Simulation summary

tetragonal AgCmSe2 (P-42_1m, #113) / r²SCAN+rVV10 / largest local spin moment inside an integration sphere: 6.72 μB / relative energy of the lowest-lying non-altermagnetic spin structure (lowest altermagnet taken as zero): -5.3 meV per magnetic atom
tetragonal V-Cr-Zn compound V5Cr4Zn (P4/mmm, #123) / r2SCAN / largest local spin moment inside an integration sphere: 1.74 μB
rhombohedral Li2MnSn3O8 (lithium manganese tin oxide) (R-3m, #166) / r²SCAN+U / largest local spin moment inside an integration sphere: 4.27 μB
U4PdGa12 (Im-3m) / r2SCAN / largest local spin moment inside an integration sphere: 2.32 μB / relative energy of the lowest-lying non-altermagnetic spin structure (lowest altermagnet taken as zero): -26 meV per magnetic atom
monoclinic Cs2K3OsO6 (cesium potassium osmium oxide) (C2/m, #12) / r2SCAN / largest local spin moment inside an integration sphere: 0.40 μB
tetragonal Fe2Ni9Sb (iron nickel antimonide) (P4/mmm, #123) / r2SCAN / largest local spin moment inside an integration sphere: 3.23 μB
orthorhombic NiVO(PO4)2 (Pnma, #62) / r²SCAN+U / largest local spin moment inside an integration sphere: 1.74 μB / mean spin splitting ⟨ΔE_s⟩ of the filled bands (topmost 1 eV): 0.007 eV / average spin splitting within 1 eV above the conduction band minimum: 0.002 eV / relative energy of the lowest-lying non-altermagnetic spin structure (lowest altermagnet taken as zero): 0.4 meV per magnetic atom
orthorhombic NiCoTe2 (nickel cobalt telluride) (Ibam, #72) / r²SCAN+rVV10 / largest local spin moment inside an integration sphere: 1.81 μB
LiRh (P-6m2) / r2SCAN / largest local spin moment inside an integration sphere: 0.36 μB
rhombohedral Mg2ScTi3S8 (magnesium scandium titanium sulfide) (R-3m, #166) / r2SCAN / largest local spin moment inside an integration sphere: 0.79 μB
monoclinic Ta-Cr compound Ta5Cr (C2/m, #12) / r2SCAN / largest local spin moment inside an integration sphere: 0.60 μB
NiAu3 (I4/mmm) / r2SCAN / largest local spin moment inside an integration sphere: 0.55 μB
orthorhombic Zr-V-Fe-Co compound Zr2V2FeCo (Amm2, #38) / r2SCAN / largest local spin moment inside an integration sphere: 2.37 μB / relative energy of the lowest-lying non-altermagnetic spin structure (lowest altermagnet taken as zero): -57 meV per magnetic atom
monoclinic K2USb2S6 (C2/m, #12) / r²SCAN+rVV10 / largest local spin moment inside an integration sphere: 1.89 μB
orthorhombic Y2CoB6 (yttrium cobalt boride) (Pbam, #55) / r2SCAN / largest local spin moment inside an integration sphere: 1.31 μB / relative energy of the lowest-lying non-altermagnetic spin structure (lowest altermagnet taken as zero): -15 meV per magnetic atom
tetragonal Mn-Co-Al compound MnCoAl2 (I4/mmm, #139) / r2SCAN / largest local spin moment inside an integration sphere: 3.12 μB
hexagonal Sr-Mn-Al compound SrMnAl9 (P6_3/mmc, #194) / r2SCAN / largest local spin moment inside an integration sphere: 1.89 μB
tetragonal La2CoAgN (lanthanum cobalt silver nitride) (P4/mmm, #123) / r2SCAN / largest local spin moment inside an integration sphere: 1.48 μB
rhombohedral Tl3NpSb3Se8 (R-3m, #166) / r²SCAN+rVV10 / largest local spin moment inside an integration sphere: 3.08 μB
tetragonal Sc-Co-Al compound Sc3Co2Al (P4/mmm, #123) / r2SCAN / largest local spin moment inside an integration sphere: 1.33 μB
Ni3TiS4 (P-43m) / r2SCAN / largest local spin moment inside an integration sphere: 0.89 μB
orthorhombic CuMg14NiO16 (copper magnesium nickel oxide) (Pmmm, #47) / r²SCAN+U / largest local spin moment inside an integration sphere: 1.65 μB
hexagonal EuC6 (europium carbide) (P6_3/mmc, #194) / r2SCAN / largest local spin moment inside an integration sphere: 6.79 μB
tetragonal Cr-Fe compound Cr8Fe (I4/mmm, #139) / r2SCAN / largest local spin moment inside an integration sphere: 2.46 μB